ordered GaTe$_{0.25}$Se$_{0.25}$S$_{0.5}$ (No. 156) | rVV10 | min. optical phonon freq. at Γ (imag. as negative): 20.33 cm⁻¹
K5AgSe3 (P-62m) | SevenNet-l3i5 (machine-learned potential) | min. optical phonon freq. at Γ (imag. as negative): 28.36 cm⁻¹
SiGe7 (Pmm2), +0.75% shear strain between [100] and [010] | MACE-MPA-0 (machine-learned potential) | min. optical phonon freq. at Γ (imag. as negative): 80.45 cm⁻¹
ScInN2 (P4/mmm) | LDA | min. optical phonon freq. at Γ (imag. as negative): 156.2 cm⁻¹